When the reaction MoO2I2(g) + 3/8 (CH3)2NNH2(g) → Mo(s) + 3/4 CO2(g) + 3/8 N2(g) + 1/2 H2O(g) + 2 HI(g) is calculated with ωB97M-V with measured sublimation enthalpies (remark: this method missed its lab check), the ΔH(298 K) of reaction is -0.72 eV.

When the reactant-side complex in the gas-phase protolytic ligand exchange NbF5 + (CH3)3CNH2 → Nb((CH3)3CNH)F4 + HF (singlet) is calculated with ωB97X-D3(BJ), the distance between the H and F atoms that become bonded in the reaction is 2.54 Å and the Mayer bond order (MBO) of the H–F bond created during the reaction is 0.00.